DFT results

CaO (No. 63) by HSE06 (remark: doubtful: it includes the strain energy of another functional's geometry) => energy relative to the rocksalt structure 87.55 meV/atom
SrTe (No. 194) by LDA (remark: doubtful: it includes the strain energy of another functional's geometry) => energy relative to the rocksalt structure 61.82 meV/atom
SrO (Pm-3m) by N12 => energy relative to the rocksalt structure 395.4 meV/atom
B2 CdO by PET-OMAD-S (machine-learned potential) => energy relative to the rocksalt structure 381.7 meV/atom
RbI (F-43m) by LDA => energy relative to the rocksalt structure 166.5 meV/atom
BaO (No. 194), initialized in the wurtzite phase by LDA => energy relative to the rocksalt structure 46.84 meV/atom